Simulation summary

ordered MnS$_{0.5}$Te$_{0.5}$ (11$\bar{2}$0) (R3m), 8.3 Å thick layer by PET-OMat-S (machine-learned potential) → surface energy 0.28 J/m²
HgPb$_2$Sn (010) (Cm), 3.4 Å thick layer by DFT-r2SCAN (remark: doubtful: it includes the strain energy of another functional's geometry) → surface energy 0.36 J/m²
platinum (Pt), (001) surface plane, 17.6 Å thick layer by EAM (force field) → surface energy 1.65 J/m² [measured: Pt (Fm-3m): mean surface energy 2.28 J/m² (polycrystal)]
MnCoSi (100) (Pnma), 8.4 Å thick layer by BLYP (remark: doubtful: it includes the strain energy of another functional's geometry) → surface energy 1.82 J/m²
Na$_2$Au (101) (I4/mcm), 6.5 Å thick layer by DFT (LDA) → surface energy 0.48 J/m²
Ru$_2$Rh (001) (C2/c), 8.5 Å thick layer by DFT-PBEsol (remark: doubtful: it includes the strain energy of another functional's geometry) → surface energy 2.84 J/m²
HfPtSi$_2$ (010) (Pmn2$_1$), 11.4 Å thick layer by DFT-r2SCAN (remark: doubtful: it includes the strain energy of another functional's geometry) → surface energy 1.82 J/m²
HfSnS$_4$ (110) (Imma), 10.2 Å thick layer by DFT-r2SCAN (remark: doubtful: it includes the strain energy of another functional's geometry) → surface energy 0.44 J/m²
AlFe$_2$Si (110) (Fm$\bar{3}$m), 5.9 Å thick layer by PET-OMat-S (machine-learned potential) → surface energy 1.99 J/m²
TiNbRu$_2$ (110) (Fm$\bar{3}$m), 4.4 Å thick layer by optB88-vdW (remark: doubtful: it includes the strain energy of another functional's geometry) → surface energy 2.32 J/m²
LaOs2Si2 (I4/mmm), (100) surface, 8.4 Å film by BLYP (remark: doubtful: it includes the strain energy of another functional's geometry) → surface energy 1.51 J/m²
HfOS (P213), (001) surface, 11.3 Å film by SevenNet-0 (machine-learned potential) → surface energy 1.29 J/m²